Calculated properties

At the r2SCAN level, one additional Br atom incorporated in an amorphous WSi<sub>2</sub> matrix (in one cell, at the most stable site, with nearby atoms W 2.55, W 2.59, Si 2.86, W 2.96 Å away) (remark: a most stable site has a host atom moved to another place, and a lower one may have been missed; a learned potential made the glass) shows a vibrational frequency of Br in the fixed host (lowest of three modes) of 131 cm⁻¹, a vibrational frequency of Br in the fixed host (middle of three modes) of 162 cm⁻¹ and a vibrational frequency of Br in the fixed host (highest of three modes) of 217 cm⁻¹.